Calculated properties

crystal, symmetry, method, result
DyOsB₄ (dysprosium osmium boride), "Pbam, orthorhombic", DFT (r2SCAN), average atomic basin volume of dysprosium from Bader analysis 13.2 Å3; average atomic basin volume of osmium from Bader analysis 15.2 Å3; average atomic basin volume of boron from Bader analysis 8.1 Å3
intermetallic Ca₂AgAl, "P2₁/m, monoclinic", DFT (r2SCAN), average atomic basin volume of calcium from Bader analysis 16.9 Å3; average atomic basin volume of silver from Bader analysis 40.9 Å3; average atomic basin volume of aluminum from Bader analysis 37.0 Å3
YPu₅P₆ (yttrium plutonium phosphide), "C2/m, monoclinic", DFT (r2SCAN), average atomic basin volume of yttrium from Bader analysis 15.3 Å3; average atomic basin volume of plutonium from Bader analysis 20.7 Å3; average atomic basin volume of phosphorus from Bader analysis 27.0 Å3
La5Sn2Ge2, Cmce, DFT (r2SCAN), average atomic basin volume of lanthanum from Bader analysis 25.8 Å3; average atomic basin volume of tin from Bader analysis 43.6 Å3; average atomic basin volume of germanium from Bader analysis 33.5 Å3
Sc3Ti2NbN6, C2/m, DFT (r2SCAN), average atomic basin volume of scandium from Bader analysis 8.5 Å3; average atomic basin volume of titanium from Bader analysis 8.0 Å3; average atomic basin volume of niobium from Bader analysis 10.8 Å3; average atomic basin volume of nitrogen from Bader analysis 12.3 Å3
intermetallic YPdIn₂, "Cmcm, orthorhombic", DFT (r2SCAN), average atomic basin volume of yttrium from Bader analysis 17.0 Å3; average atomic basin volume of palladium from Bader analysis 23.5 Å3; average atomic basin volume of indium from Bader analysis 23.8 Å3
intermetallic W₂Mo₅, "R3̄m, rhombohedral", DFT (r2SCAN), average atomic basin volume of tungsten from Bader analysis 16.9 Å3; average atomic basin volume of molybdenum from Bader analysis 15.2 Å3
La₂MnPt₃Sb₄ (lanthanum manganese platinum antimonide), "P4̄m2, tetragonal", DFT (r2SCAN), average atomic basin volume of lanthanum from Bader analysis 23.4 Å3; average atomic basin volume of manganese from Bader analysis 14.9 Å3; average atomic basin volume of platinum from Bader analysis 25.1 Å3; average atomic basin volume of antimony from Bader analysis 23.7 Å3
AgMnIrO6, P-31c, DFT (r2SCAN), average atomic basin volume of silver from Bader analysis 14.9 Å3; average atomic basin volume of manganese from Bader analysis 6.6 Å3; average atomic basin volume of iridium from Bader analysis 10.6 Å3; average atomic basin volume of oxygen from Bader analysis 11.7 Å3
intermetallic Rh₂Cu, "C2/m, monoclinic", DFT (r2SCAN), average atomic basin volume of rhodium from Bader analysis 14.4 Å3; average atomic basin volume of copper from Bader analysis 10.8 Å3
Y₂Co₁₂Si₇ (yttrium cobalt silicide), "P6̄, hexagonal", DFT (r2SCAN), average atomic basin volume of yttrium from Bader analysis 13.4 Å3; average atomic basin volume of cobalt from Bader analysis 12.3 Å3; average atomic basin volume of silicon from Bader analysis 12.0 Å3
CsRb2CrF6, P-1, r2SCAN+U, average atomic basin volume of cesium from Bader analysis 34.5 Å3; average atomic basin volume of rubidium from Bader analysis 27.0 Å3; average atomic basin volume of chromium from Bader analysis 7.5 Å3; average atomic basin volume of fluorine from Bader analysis 16.3 Å3
Sc2CoSn2, Ibam, DFT (r2SCAN), average atomic basin volume of scandium from Bader analysis 12.9 Å3; average atomic basin volume of cobalt from Bader analysis 16.9 Å3; average atomic basin volume of tin from Bader analysis 31.6 Å3
intermetallic NbFe₂Pt, "P4/mmm, tetragonal", DFT (r2SCAN), average atomic basin volume of niobium from Bader analysis 12.8 Å3; average atomic basin volume of iron from Bader analysis 11.7 Å3; average atomic basin volume of platinum from Bader analysis 19.2 Å3
strontium dialuminate (SrAl₄O₇), "Pmn2₁, orthorhombic", DFT (r2SCAN), average atomic basin volume of strontium from Bader analysis 20.5 Å3; average atomic basin volume of aluminum from Bader analysis 3.5 Å3; average atomic basin volume of oxygen from Bader analysis 17.9 Å3
calcium amide (Ca(NH₂)₂), "P2₁/c, monoclinic", DFT (r2SCAN), average atomic basin volume of calcium from Bader analysis 12.6 Å3; average atomic basin volume of nitrogen from Bader analysis 18.1 Å3; average atomic basin volume of hydrogen from Bader analysis 4.6 Å3
Ac4MgCr3O12, P-1, r2SCAN+U, average atomic basin volume of magnesium from Bader analysis 4.3 Å3; average atomic basin volume of chromium from Bader analysis 7.1 Å3; average atomic basin volume of actinium from Bader analysis 19.6 Å3; average atomic basin volume of oxygen from Bader analysis 11.8 Å3
W₃Fe₃C (tungsten iron carbide), "Fd3̄m, cubic", DFT (r2SCAN), average atomic basin volume of tungsten from Bader analysis 14.7 Å3; average atomic basin volume of iron from Bader analysis 11.2 Å3; average atomic basin volume of carbon from Bader analysis 9.3 Å3
thallium(I) perchlorate (TlClO₄), "Pnma, orthorhombic", DFT (r2SCAN), average atomic basin volume of thallium from Bader analysis 29.2 Å3; average atomic basin volume of chlorine from Bader analysis 5.4 Å3; average atomic basin volume of oxygen from Bader analysis 16.2 Å3
La₁₂Co₅Sb (lanthanum cobalt antimonide), "Immm, orthorhombic", DFT (r2SCAN), average atomic basin volume of lanthanum from Bader analysis 28.9 Å3; average atomic basin volume of cobalt from Bader analysis 23.0 Å3; average atomic basin volume of antimony from Bader analysis 45.8 Å3
intermetallic Zr₂Au₆Zn, "C2/m, monoclinic", DFT (r2SCAN), average atomic basin volume of zirconium from Bader analysis 13.0 Å3; average atomic basin volume of gold from Bader analysis 20.8 Å3; average atomic basin volume of zinc from Bader analysis 12.7 Å3
Ba5Sn2As6, Pbam, r2SCAN+rVV10, average atomic basin volume of barium from Bader analysis 28.4 Å3; average atomic basin volume of tin from Bader analysis 25.5 Å3; average atomic basin volume of arsenic from Bader analysis 38.3 Å3
BaAuScS3, P21/m, DFT (r2SCAN), average atomic basin volume of barium from Bader analysis 25.7 Å3; average atomic basin volume of gold from Bader analysis 20.9 Å3; average atomic basin volume of scandium from Bader analysis 10.3 Å3; average atomic basin volume of sulfur from Bader analysis 27.5 Å3
intermetallic Sr₂PdCuIn₄, "Amm2, orthorhombic", DFT (r2SCAN), average atomic basin volume of strontium from Bader analysis 20.3 Å3; average atomic basin volume of palladium from Bader analysis 24.6 Å3; average atomic basin volume of copper from Bader analysis 19.7 Å3; average atomic basin volume of indium from Bader analysis 28.2 Å3
SrAu6Al, R-3m, DFT (r2SCAN), average atomic basin volume of strontium from Bader analysis 19.5 Å3; average atomic basin volume of gold from Bader analysis 24.8 Å3; average atomic basin volume of aluminum from Bader analysis 6.5 Å3
intermetallic Y₁₂Ni₆In, "Im3̄, cubic", DFT (r2SCAN), average atomic basin volume of yttrium from Bader analysis 20.2 Å3; average atomic basin volume of nickel from Bader analysis 26.1 Å3; average atomic basin volume of indium from Bader analysis 47.6 Å3
Rb₆NpO₆ (rubidium neptunium oxide), "R3̄, rhombohedral", r2SCAN+U, average atomic basin volume of rubidium from Bader analysis 26.6 Å3; average atomic basin volume of neptunium from Bader analysis 14.4 Å3; average atomic basin volume of oxygen from Bader analysis 17.0 Å3
TlInSnBr4, Cmcm, r2SCAN+rVV10, average atomic basin volume of thallium from Bader analysis 36.1 Å3; average atomic basin volume of indium from Bader analysis 36.1 Å3; average atomic basin volume of tin from Bader analysis 21.4 Å3; average atomic basin volume of bromine from Bader analysis 40.4 Å3
Rb2ZnU3S8, R3m, r2SCAN+rVV10, average atomic basin volume of rubidium from Bader analysis 29.2 Å3; average atomic basin volume of zinc from Bader analysis 15.9 Å3; average atomic basin volume of uranium from Bader analysis 19.8 Å3; average atomic basin volume of sulfur from Bader analysis 33.6 Å3
intermetallic Hf₃Co₂Zn₃, "P6̄2m, hexagonal", DFT (r2SCAN), average atomic basin volume of hafnium from Bader analysis 14.4 Å3; average atomic basin volume of cobalt from Bader analysis 16.6 Å3; average atomic basin volume of zinc from Bader analysis 17.6 Å3
RbCuHg₂I₆ (rubidium copper mercury iodide), "P1, triclinic", r2SCAN+rVV10, average atomic basin volume of rubidium from Bader analysis 30.9 Å3; average atomic basin volume of copper from Bader analysis 16.6 Å3; average atomic basin volume of mercury from Bader analysis 28.8 Å3; average atomic basin volume of iodine from Bader analysis 50.3 Å3
RbNa4Ag3F12, Im-3, DFT (r2SCAN), average atomic basin volume of rubidium from Bader analysis 23.9 Å3; average atomic basin volume of sodium from Bader analysis 7.7 Å3; average atomic basin volume of silver from Bader analysis 16.4 Å3; average atomic basin volume of fluorine from Bader analysis 15.0 Å3